First-principles data

| Crystal | Space group | System | Functional | Remark | Result | measured |
|---|---|---|---|---|---|---|
| tetragonal LiBa$_{2}$PtO$_{6}$ | P4/mmm | P4/mmm order with 33% unlike pairs | MVS | - | density of states within about 0.4 eV of the Fermi level 0.912 states/eV per atom | - |
| hexagonal TaNb$_{2}$WS$_{8}$ | P$\bar{6}$m2 | - | vdW-DF-C09 | - | density of states within about 0.4 eV of the Fermi level 0.531 states/eV per atom | - |
| orthorhombic Nb$_{11}$Ta | Cmmm | at 6 GPa | r2SCAN meta-GGA | - | density of states within about 0.4 eV of the Fermi level 1.329 states/eV per atom | - |
| rhombohedral ZrNb$_{3}$Se$_{8}$ | R$\bar{3}$m | - | HSE06 hybrid DFT | - | density of states within about 0.4 eV of the Fermi level 0.360 states/eV per atom | - |
| orthorhombic Ta$_{3}$O$_{8}$ | Pmma | +1.5% uniaxial strain along [010] | r2SCAN meta-GGA | - | density of states within about 0.4 eV of the Fermi level 0.427 states/eV per atom; energy relative to the unstrained cell 5.734 meV/atom; uniaxial stress, positive in tension 8.927 GPa | - |
| hexagonal Ti$_{3}$GeN$_{2}$ | P6$_{3}$/mmc | - | HSE06 hybrid DFT | - | density of states within about 0.4 eV of the Fermi level 0.315 states/eV per atom | - |
| monoclinic Mg$_{5}$TaO$_{6}$ | C2/m | - | DFT (PBEsol) | doubtful: a missing or small moment may come from starting with too little spin, or none | density of states within about 0.4 eV of the Fermi level 0.538 states/eV per atom; shear modulus (Hill average) 30.30 GPa; Young's modulus (Hill average) 85.20 GPa | - |
| orthorhombic TiPdGe | Pnma | -0.5% uniaxial strain along [001] | r2SCAN meta-GGA | doubtful: the average over energy may be far from the value at the Fermi level itself, and can even change the other way | density of states within about 0.4 eV of the Fermi level 0.411 states/eV per atom | - |
| trigonal Zr$_{2}$Pt$_{2}$Se$_{7}$Te | P3m1 | +3.6% shear strain between [1-100] and [11-20] | rev-vdW-DF2 | - | density of states within about 0.4 eV of the Fermi level 0.291 states/eV per atom; energy relative to the unstrained cell 4.258 meV/atom; shear stress 1.602 GPa | - |
| C10H6Cl2AuI4N2 | P-1 | - | rev-vdW-DF2 | doubtful: the average over energy may be far from the value at the Fermi level itself, and can even change the other way | density of states within about 0.4 eV of the Fermi level 0.112 states/eV per atom | - |
| monoclinic WSnPt$_{2}$S$_{8}$ | C2/m | - | GFN1-xTB (tight binding) | - | density of states within about 0.4 eV of the Fermi level 0.374 states/eV per atom; shear modulus (Hill average) 11.53 GPa; Young's modulus (Hill average) 30.82 GPa; Poisson's ratio (Hill average) 0.336; longitudinal speed of sound in a polycrystal 2.683 km/s; transverse speed of sound in a polycrystal 1.334 km/s | - |
| hematophanite (Pb$_{4}$Fe$_{3}$O$_{8}$Cl) | - | - | DFT (PBEsol) | doubtful: the average over energy may be far from the value at the Fermi level itself, and can even change the other way | density of states within about 0.4 eV of the Fermi level 0.409 states/eV per atom | - |
| monoclinic CrTa$_{4}$VB$_{6}$ | P2/m | - | HSE06 hybrid DFT | - | density of states within about 0.4 eV of the Fermi level 0.210 states/eV per atom | - |
| hexagonal tungsten mononitride | P6$_{3}$mc | - | DFT (PBEsol) | - | density of states within about 0.4 eV of the Fermi level 0.395 states/eV per atom | - |
| rhombohedral Sc$_{8}$SnP$_{6}$ | R$\bar{3}$ | at 1.5 GPa | DFT (PBEsol) | - | density of states within about 0.4 eV of the Fermi level 0.607 states/eV per atom; shear modulus (Hill average) 29.81 GPa; Young's modulus (Hill average) 77.30 GPa; elastic constant C11 108.5 GPa; elastic constant C12 51.19 GPa; elastic constant C13 55.57 GPa | - |
| Al8SiCN4S2 | Amm2 | -4.5% uniaxial strain along [100] | LAK | - | density of states within about 0.4 eV of the Fermi level 0.088 states/eV per atom | - |
| orthorhombic Ag$_{3}$TeSe$_{4}$ | Cmmm | -1% uniaxial strain along [001] | r2SCAN meta-GGA | doubtful | density of states within about 0.4 eV of the Fermi level 0.439 states/eV per atom | - |
| tetragonal Ba$_{2}$Nb$_{5}$O$_{9}$ | P4/mmm | +2% biaxial strain in the (001) plane | HSE06 hybrid DFT | - | density of states within about 0.4 eV of the Fermi level 0.121 states/eV per atom; energy relative to the unstrained cell 14.04 meV/atom; mean in-plane stress, positive in tension 8.196 GPa | - |
| orthorhombic WCoGe | Pnma | on the lattice of TiCoGe | DFT (PBEsol) | - | density of states within about 0.4 eV of the Fermi level 0.765 states/eV per atom | - |
| monoclinic Co$_{3}$AuIn$_{5}$Sn$_{3}$ | Cm | - | HSE03 | - | density of states within about 0.4 eV of the Fermi level 0.466 states/eV per atom | - |
| orthorhombic La$_{2}$SbSe | Imma | - | DFT (PBEsol) | - | density of states within about 0.4 eV of the Fermi level 0.435 states/eV per atom | - |
| rhombohedral NbP$_{6}$O$_{12}$ | R$\bar{3}$ | +2.4% biaxial strain in the (0001) plane | r2SCAN+D3(BJ) | - | density of states within about 0.4 eV of the Fermi level 0.289 states/eV per atom; energy relative to the unstrained cell 0.960 meV/atom; mean in-plane stress, positive in tension 0.774 GPa | - |
| orthorhombic Cd$_{8}$Se$_{5}$STe$_{2}$ | F222 | - | DFT (PBEsol) | - | density of states within about 0.4 eV of the Fermi level 0.319 states/eV per atom | - |
| monoclinic arsenic | C2/m | - | HSE06+D3(BJ) | - | density of states within about 0.4 eV of the Fermi level 0.078 states/eV per atom; shear modulus (Hill average) 49.82 GPa; Young's modulus (Hill average) 118.6 GPa; Poisson's ratio (Hill average) 0.190 | As (R-3m): Young's modulus 75.8 GPa |
| tetragonal FeCo$_{2}$Ni$_{9}$ | P4/mmm | - | HSE06 hybrid DFT | doubtful: the cells may be in different spin or electronic states, so their differences needn't come from the stated change | density of states within about 0.4 eV of the Fermi level 0.278 states/eV per atom; spin polarisation near the Fermi level -20.36 %; largest spin moment on one atom 3.449 μB | - |
| tetragonal Ca$_{2}$LuPt$_{7}$P$_{3}$ | I$\bar{4}$m2 | - | r2SCAN meta-GGA | - | density of states within about 0.4 eV of the Fermi level 0.294 states/eV per atom; shear modulus (Hill average) 58.69 GPa; Young's modulus (Hill average) 156.8 GPa; elastic constant C11 232.6 GPa; elastic constant C12 120.3 GPa; elastic constant C13 120.5 GPa | - |
| WRu4Al3 | Cmmm | - | SG4 | - | density of states within about 0.4 eV of the Fermi level 0.328 states/eV per atom | - |
| monoclinic Zn$_{2}$SnAs$_{3}$ | Cm | Cm order | N12 | - | density of states within about 0.4 eV of the Fermi level 0.393 states/eV per atom | - |
| tetragonal NiPdAuZn$_{3}$ | I4/mmm | +1.5% biaxial strain in the (110) plane | r2SCAN+rVV10 | - | density of states within about 0.4 eV of the Fermi level 0.298 states/eV per atom; energy relative to the unstrained cell 3.717 meV/atom; mean in-plane stress, positive in tension 3.212 GPa | - |
| tetragonal FePt$_{3}$Ni$_{12}$ | P4/mmm | - | r2SCAN meta-GGA | - | density of states within about 0.4 eV of the Fermi level 1.021 states/eV per atom; spin polarisation near the Fermi level -68.47 %; largest spin moment on one atom 3.137 μB | - |
| VHf3S4Te4 | P3m1 | - | r2SCAN+rVV10 | doubtful: the cell's symmetry or starting geometry may have kept it from a lower structure | density of states within about 0.4 eV of the Fermi level 0.323 states/eV per atom; spin polarisation near the Fermi level 38.80 %; largest spin moment on one atom 1.633 μB | - |
| rhombohedral CuNiAl$_{12}$ | R$\bar{3}$ | - | HSE06 hybrid DFT | - | density of states within about 0.4 eV of the Fermi level 0.312 states/eV per atom | - |